Calculated properties

compound  space group  case  theory  result
B2 AgCd  -  biaxially strained by +1.5% in the (001) plane  GGA-PBEsol  N(E) within ~0.2 eV of E_F 0.253 states/eV per atom; Fermi-surface average of v_F 15.20 10⁵ m/s; mean in-plane normal stress in the tension-positive convention -0.020 GPa
RuPd₂NiSi₄  Pm  under uniaxial strain of -1% in the [010] direction  r²SCAN  N(E) within ~0.2 eV of E_F 0.208 states/eV per atom; energy difference ΔE with respect to the unstrained lattice 0.475 meV atom⁻¹; longitudinal stress in uniaxial tension (+) or compression (−) -1.301 GPa
CsCl-type RuAl  -  biaxially strained by -0.8% in the (110) plane  TASK  N(E) within ~0.2 eV of E_F 0.695 states/eV per atom; Fermi-surface average of v_F 6.301 10⁵ m/s
RhNi₂Cu₅  C2/m  -  SCAN  N(E) within ~0.2 eV of E_F 1.026 states/eV per atom